Calculated properties

hydrogenated amorphous silicon carbonitride (SiCN:H) with 39% H (modelled as Si36N22C28H54), reaction Si-C + CH3OH → Si-OCH3 + H-C of one molecule with one Si-C bond, at one 1.87 Å bond picked as typical, with the attacked Si bonded to 1 N and 3 C, and the leaving C to 2 H and 2 Si at angles of 105°, 113° and 117° to the bond, at the transition state | r2SCAN+rVV10 (remark: the glass is a bond-switching model) | partial charge of the attacked silicon from Bader analysis: 2.82 e | QTAIM charge of the leaving C atom: -1.36 e | net atomic charge of the molecule's O from Bader analysis: -1.30 e | net atomic charge of the transferred H from Bader analysis: 0.51 e